Simulation summary

1. Ba2Sr3Ca4 (C2/m, monoclinic): r2SCAN shear modulus μ 5.3 GPa, elastic modulus (E) 14.0 GPa, lateral contraction ratio ν 0.31, mass per unit volume 2.47 g/cm^3, bulk modulus 12.6 GPa, universal anisotropic index 6.0
2. ZnMn3Cr8S16 (R3m): r2SCAN spontaneous magnetization 0.43 T
3. Sr6Ni5O15 (R32, rhombohedral): r2SCAN+U electron effective mass m* 5.00 mₑ
4. Sr2CoMoO6 (P2_1/c, monoclinic): r2SCAN+U max. atomic-sphere spin moment m_s 2.61 μ_B, ΔE (lowest non-altermagnetic order minus lowest altermagnetic order) -11 meV per magnetic atom